crystal; symmetry; theory; result
C36H20N10O10Pb2; P-1; r2SCAN+rVV10; "zz component of the Pb electric-field-gradient tensor in its principal axis system 12.7 ×10²¹ V/m²; electric field gradient asymmetry η at the lead nucleus 0.99"
CoMoSeO6; P21212; r2SCAN+U+rVV10; "zz component of the Co electric-field-gradient tensor in its principal axis system -6.52 ×10²¹ V/m²; electric field gradient asymmetry η at the cobalt nucleus 0.48; magnitude of e²qQ/h at the Co site 66.2 MHz; highest ν_NQR(Co) 13.8 MHz; zz component of the Mo electric-field-gradient tensor in its principal axis system 7.91 ×10²¹ V/m²; electric field gradient asymmetry η at the molybdenum nucleus 0.38"
Cs2Cu3SnF12; R-3m; r2SCAN+U; "zz component of the Cs electric-field-gradient tensor in its principal axis system -0.32 ×10²¹ V/m²; electric field gradient asymmetry η at the cesium nucleus 0.47; magnitude of e²qQ/h at the Cs site 0.026 MHz; highest ν_NQR(Cs) 0.006 MHz; zz component of the Cu electric-field-gradient tensor in its principal axis system -22.0 ×10²¹ V/m²; electric field gradient asymmetry η at the copper nucleus 0.04"
ZrCu2BaSe4; I222; r2SCAN+rVV10; "zz component of the Se electric-field-gradient tensor in its principal axis system 9.47 ×10²¹ V/m²; electric field gradient asymmetry η at the selenium nucleus 0.25"